Computed values

wurtzite AlN with As on 2.08% of the anion sites, stress-free, Al48N47As cell | DFT-PBEsol | longitudinal sound speed along c at open circuit 10.61 km/s
wurtzite ZnS doped with 4.17% Mg on the cation sites, stress-free, one quasi-random Zn46Mg2S48 cell | DFT-PBEsol (remark: not checked against measurements) | longitudinal sound speed along c at open circuit 5.97 km/s
wz-Al₀.₆₇Sc₀.₃₃N:Ca,Hf with 4.17% Ca and 4.17% Hf as percentages of all cation sites, stress-free, one quasi-random Al28Sc16Hf2Ca2N48 cell | DFT-HSE06 | longitudinal sound speed along c at open circuit 8.11 km/s
wz-GaN:Be,Zr with 4.17% Be and 4.17% Zr as percentages of all cation sites, stress-free, one quasi-random Ga44Be2Zr2N48 cell | DFT (LDA) (remark: not checked against measurements) | longitudinal sound speed along c at open circuit 7.95 km/s
cation-deficient wurtzite Zn₀.₆₇Mg₀.₃₃O with 4.17% of cation sites vacant to compensate Sc on 8.33% of cation sites, stress-free, one quasi-random Zn26Mg16Sc4O48 cell | DFT-HSE06 (remark: not checked against measurements) | longitudinal sound speed along c at open circuit 6.21 km/s
wz-GaN:Ca,Si with 16.7% Ca and 16.7% Si as percentages of all cation sites, (0001) film at 0% biaxial strain, one quasi-random Ga32Ca8Si8N48 cell | DFT-PBEsol (remark: not checked against measurements) | longitudinal sound speed along c at open circuit 7.42 km/s
wz-GaN:Be,Hf with 8.33% Be and 8.33% Hf as percentages of all cation sites, stress-free, one quasi-random Ga40Be4Hf4N48 cell | DFT-PBEsol (remark: not checked against measurements) | longitudinal sound speed along c at open circuit 7.27 km/s
wurtzite ZnO doped with 25% Ca on the cation sites, (0001) film at +2% biaxial strain, one quasi-random Zn36Ca12O48 cell | r2SCAN+rVV10 (remark: not checked against measurements) | longitudinal sound speed along c at open circuit 5.85 km/s